DFT results

With r2SCAN, we obtain for CsAu₂RhCl₆ in R3̄ an effective mass of electrons of 1.52 m0.